With HSE06 hybrid DFT, we obtain for the Ni interstitial (Ni_{i}) in rhombohedral BaTiO3 in R3m, No. 160 a distance from the Ni atom to its nearest neighbour, O (charge +3) of 1.77 Å, a distance from the Ni atom to its nearest neighbour, O (charge +2) of 1.86 Å, a distance from the Ni atom to its nearest neighbour, O (charge +1) of 2.00 Å and a distance from the Ni atom to its nearest neighbour, O (charge 0) of 2.01 Å.